{"formula": "Sr8AsP3Br4", "sg": "R-3m", "xc": "r2SCAN+rVV10", "electrons per atom (filled shells, Br 4p)": 5.7, "band centre from the valence band top (filled shells, Br 4p) [eV]": -4.47}
{"formula": "Ca2SnGeSe4", "sg": "P2/m", "xc": "r2SCAN+rVV10", "volume [Å³/atom]": 25.6}
{"formula": "PdSnF6", "sg": "P-31c", "xc": "HSE", "calculated band gap [eV]": 4.19}
{"formula": "Ba2La2Ge4O13", "sg": "C2/c", "xc": "r²SCAN", "elastic constant (C11) [GPa]": 135, "elastic constant (C12) [GPa]": 47.0, "elastic constant (C13) [GPa]": 49.3, "elastic constant (C22) [GPa]": 107, "elastic constant (C23) [GPa]": 55.8, "elastic constant (C33) [GPa]": 106}
{"formula": "La2Ir4Ga3Sn", "sg": "P-4m2", "xc": "r²SCAN", "electrons per atom (filled shells, Ga 4s)": 1.2, "band centre from the Fermi level (filled shells, Ga 4s) [eV]": -7.04, "electrons per atom (filled shells, Ga 4p)": 2.1, "band centre from the Fermi level (filled shells, Ga 4p) [eV]": -3.33, "electrons per atom (filled shells, Sn 5s)": 1.3, "band centre from the Fermi level (filled shells, Sn 5s) [eV]": -8.16}
{"formula": "Ti2Ta3Si4", "sg": "P21/c", "xc": "r²SCAN", "mean Bader charge (Ti) [e]": 1.33, "mean Bader charge (Ta) [e]": 0.78, "mean Bader charge (Si) [e]": -1.25}
{"formula": "Ba3AuIn", "sg": "Fmmm", "xc": "r²SCAN", "field gradient Vzz (In) [×10²¹ V/m²]": -4.65, "field gradient's asymmetry (In)": 0.86, "quadrupole coupling size (In) [MHz]": 86.9, "highest NQR line (In) [MHz]": 13.6}
{"formula": "SnSbTe3", "sg": "P2_1/m", "xc": "r2SCAN+rVV10", "unscreened plasma energy of free electrons [eV]": 2.99, "least unscreened plasma energy over polarisations [eV]": 2.87, "lowest plasmon [eV]": 15.63, "sunlight absorbed by an opaque piece [%]": 46, "daylight through a 10 nm film [%]": 13, "width of hyperbolic range [eV]": 0.00}
{"formula": "Ti2IrS6", "sg": "C2/m", "xc": "r2SCAN+rVV10", "states at Fermi level with spin-orbit coupling [per eV per atom]": 0.28, "cohesive energy with spin-orbit coupling [eV/atom]": 5.00}
{"formula": "Cs4CdP2", "sg": "R-3m", "xc": "r2SCAN+rVV10", "hole mass (in the ab plane) [m_e]": 1.6, "hole mass (along c) [m_e]": 1.4}
{"formula": "TlNpCl6", "sg": "P-31c", "xc": "r2SCAN+rVV10", "effective density of valence states at 300 K [per cm³]": 3.1e+19, "distance to the next valence band of its spin [eV]": 0.11, "distance to the valence top of the other spin [eV]": 0.66}
{"formula": "LaPtAuCd2", "sg": "I4mm", "xc": "r²SCAN", "colour CIELAB (L*)": 77, "colour CIELAB (a*)": -4, "colour CIELAB (b*)": 13, "colour CIELAB (C*)": 13}
{"formula": "Na4Ho3YSe8", "sg": "R-3m", "xc": "r2SCAN+rVV10", "energy above hull [meV/atom]": 0.0, "density [g/cm³]": 5.46}
{"formula": "LaBN2", "sg": "R-3c", "xc": "r2SCAN+SOC", "r2SCAN gap with the coupling [eV]": 2.41}
{"formula": "ordered Hf0.5Ti0.5O2", "sg": "P2_12_12", "xc": "r²SCAN", "distance to the next valence band [eV]": 0.04}
{"formula": "Cd3In2Cl8", "sg": "C2/m", "xc": "r2SCAN+rVV10", "electrons per atom (filled shells, Cd 4d)": 10, "band centre from the valence band top (filled shells, Cd 4d) [eV]": -7.71, "electrons per atom (filled shells, In 5s)": 2.0, "band centre from the valence band top (filled shells, In 5s) [eV]": -1.76, "electrons per atom (filled shells, In 5p)": 0.7, "electrons per atom (filled shells, Cl 3p)": 5.6}